Calculated properties

## monoclinic Ta2N2PBr (space group Pc)
DFT (PBE) results
ρ: 6.815 g/cc
mean nearest-neighbour (NN) spacing: 2.225 angstrom
length of lattice vector a: 9.172 angstrom
unit-cell edge length b: 5.187 angstrom
c lattice constant: 5.251 angstrom
conventional unit-cell parameter β: 102.4 degrees

## monoclinic Ga5InN6 (space group Cm)
r2SCAN meta-GGA results
ρ: 6.272 g/cc
mean nearest-neighbour (NN) spacing: 1.961 angstrom
length of lattice vector a: 11.98 angstrom
unit-cell edge length b: 3.242 angstrom
c lattice constant: 7.737 angstrom
conventional unit-cell parameter β: 105.2 degrees